DFT results

At the r²SCAN level, MnSn4Se5 [I4] shows a hole mass (harmonic mean over directions) of 0.252 m_e and a largest spin moment on one atom of 4.422 μB.

According to OFR2, MgB2S4 [I4/m] has a hole mass (harmonic mean over directions) of 0.695 m_e.

According to PBEsol, ordered Cd0.25Mg0.5Zn0.25S [C2] has a hole mass (harmonic mean over directions) of 0.511 m_e.

According to mBJ, ordered SrGaTa0.5Nb0.5O5 [P-1] has a hole mass (harmonic mean over directions) of 3.617 m_e.

According to MGGAC, Ag4Hg2SeSI4 [Cm] has a hole mass (harmonic mean over directions) of 2.408 m_e.

At the LDA level, ordered In0.2Al0.8As0.4Sb0.6 [Cm] (remark: doubtful) shows a hole mass (harmonic mean over directions) of 0.150 m_e.

According to LDA, ScBi4SbTe9 [Cm] has a hole mass (harmonic mean over directions) of 0.314 m_e.

According to PBEsol, Zn3SeTe2 [Cc] has a hole mass (harmonic mean over directions) of 0.219 m_e, a shear modulus (Hill average) of 25.53 GPa, a Young's modulus (Hill average) of 66.27 GPa, a Poisson's ratio (Hill average) of 0.298 and a longitudinal speed of sound in a polycrystal of 3.958 km/s.

According to r2SCAN+D3(BJ), Al2Se2S3 [C2/m] has a hole mass (harmonic mean over directions) of 0.423 m_e, a shear modulus (Hill average) of 15.91 GPa, a Young's modulus (Hill average) of 39.19 GPa and a Poisson's ratio (Hill average) of 0.232.

At the PBEsol level, CeTi2O6 [P-31m] shows a hole mass (harmonic mean over directions) of 2.977 m_e, a shear modulus (Hill average) of 59.01 GPa, a Young's modulus (Hill average) of 159.4 GPa, an elastic constant C11 of 303.7 GPa and an elastic constant C12 of 154.6 GPa.

According to PBEsol, ordered Al0.5Ga0.5PTe2Se2 [P1] has a hole mass (harmonic mean over directions) of 0.308 m_e, a shear modulus (Hill average) of 12.40 GPa, a Young's modulus (Hill average) of 31.12 GPa, a highest zone-centre vibration of the computed cell of 402.1 cm⁻¹, an energy of mixing from AlPTe2Se2 and GaPTe2Se2 in the P1 structure of 0.018 meV/atom and a Poisson's ratio (Hill average) of 0.255.

As measured, SiC (4H, P63mc) has a hole mass of 1 m_e (density-of-states). As measured, SiC (phase not stated) has a shear modulus of 190 GPa (typical value). As measured, SiC (α, P63mc) has a Young's modulus of 410 GPa (ceramic, sintered). At the PBEsol level, SiC [P42/mnm] shows a hole mass (harmonic mean over directions) of 0.566 m_e, a shear modulus (Hill average) of 143.6 GPa, a Young's modulus (Hill average) of 349.7 GPa, an elastic constant C11 of 359.6 GPa, an elastic constant C12 of 133.0 GPa and an elastic constant C13 of 91.41 GPa.

According to HISS, a sheet of RhBr3 [C2/m] (3 layers) (remark: doubtful) has a hole mass (harmonic mean over directions) of 2.283 m_e.

According to rVV10, a 2D slab of AcFBrI [R3m] (thickness of 2 layers) has a hole mass (harmonic mean over directions) of 0.709 m_e.

According to r2SCAN+rVV10, lanthanum scandate [P2_1/m] (remark: doubtful) has a hole mass (harmonic mean over directions) of 2.227 m_e.

At the PBEsol level, Sc3BiSe6 [P2_1/m] shows a hole mass (harmonic mean over directions) of 0.628 m_e.

At the r²SCAN level, PbGeSn2Se3Te [Amm2] shows a hole mass (harmonic mean over directions) of 0.214 m_e.

According to rev-vdW-DF2, ScSb3Se4Te2 [Cm] has a hole mass (harmonic mean over directions) of 0.652 m_e.

According to r²SCAN, YLuS3 [Cmcm] has a hole mass (harmonic mean over directions) of 0.626 m_e and a median energy of the optical transitions of 5.771 eV.

According to HSE06, Li6AsPS2Se6 [Cm] has a hole mass (harmonic mean over directions) of 1.133 m_e and an energy of mixing from Li3PSSe3 and Li3AsSSe3 in the Cm structure of 0.615 meV/atom.

At the rev-vdW-DF2 level, BiSbSTeSe [Cm] shows a hole mass (harmonic mean over directions) of 0.282 m_e and an energy of mixing from BiSbSTe2 and BiSbSSe2 in the Cm structure of 11.36 meV/atom.

According to r²SCAN, Cs2TlH3F6 [C2/m] (remark: doubtful) has a hole mass (harmonic mean over directions) of 4.185 m_e.

At the PBEsol level, BaSrCl4 [R-3m] shows a hole mass (harmonic mean over directions) of 1.157 m_e, a shear modulus (Hill average) of 13.50 GPa, a Young's modulus (Hill average) of 35.97 GPa, an elastic constant C11 of 52.08 GPa and an elastic constant C12 of 26.14 GPa.

According to PBEsol, YLuSc2Ta4O16 [C2] has a hole mass (harmonic mean over directions) of 2.072 m_e and an energy of mixing from LuScTa2O8 and YScTa2O8 in the C2 structure of 0.094 meV/atom.

According to LDA, Bi2S2Te [R-3m] (remark: doubtful) has a hole mass (harmonic mean over directions) of 2.084 m_e.

According to r²SCAN, Pb4Sn2S2Te3Se [Amm2] has a hole mass (harmonic mean over directions) of 0.264 m_e.

According to HSE06, Li2BaSiSTe2Se [Cm] has a hole mass (harmonic mean over directions) of 0.647 m_e.

At the r²SCAN level, Cu2Al4AsPSe4 [C222] shows a hole mass (harmonic mean over directions) of 0.502 m_e, a shear modulus (Hill average) of 35.75 GPa, a Young's modulus (Hill average) of 92.75 GPa, an energy of mixing from CuAl2AsSe2 and CuAl2PSe2 in the I-4m2 structure of 0.441 meV/atom, a Poisson's ratio (Hill average) of 0.297 and a longitudinal speed of sound in a polycrystal of 5.426 km/s.

According to r²SCAN, ordered Sn0.5Ge0.5Se0.125S0.125Te0.75 [Pm] (remark: doubtful) has a hole mass (harmonic mean over directions) of 0.049 m_e.

At the HSE06 level, K2HgGeSe4 [I-42m] (remark: doubtful) shows a hole mass (harmonic mean over directions) of 1.098 m_e.

According to r²SCAN, LuAlH6 [Fm-3m] (remark: doubtful) has a hole mass (harmonic mean over directions) of 0.666 m_e.

According to r²SCAN, ordered Mg0.4Zn0.6O [C2] has a hole mass (harmonic mean over directions) of 1.034 m_e, a shear modulus (Hill average) of 44.52 GPa, a Young's modulus (Hill average) of 120.7 GPa, a Poisson's ratio (Hill average) of 0.355, a longitudinal speed of sound in a polycrystal of 6.593 km/s and a transverse speed of sound in a polycrystal of 3.122 km/s.